TiWAlC [P-6m2] by PET-MAD-S 1.6 (machine-learned potential) → Hill-averaged shear modulus GH 123.5 GPa, polycrystalline Young's modulus (Hill) 296.3 GPa, C11 311.5 GPa, C12 67.64 GPa, C13 98.20 GPa, C33 332.2 GPa
Zr8NiPdGa2 [P422] by MACE-MPA-0 (machine-learned potential) → Hill-averaged shear modulus GH 34.54 GPa, polycrystalline Young's modulus (Hill) 93.57 GPa, C11 157.0 GPa, C12 99.50 GPa, C13 77.75 GPa, C33 146.3 GPa
FeCo3Al2 [P4/mmm] by MACE-MPA-0 (machine-learned potential) → Hill-averaged shear modulus GH 112.1 GPa, polycrystalline Young's modulus (Hill) 280.3 GPa, C11 303.2 GPa, C12 136.0 GPa, C13 133.3 GPa, C33 273.8 GPa
LaH2Cl [R-3m] by PET-OMAD-S+D3(BJ) (machine-learned potential) → Hill-averaged shear modulus GH 20.70 GPa, polycrystalline Young's modulus (Hill) 54.19 GPa, C11 144.1 GPa, C12 87.80 GPa, C13 12.43 GPa, C33 38.55 GPa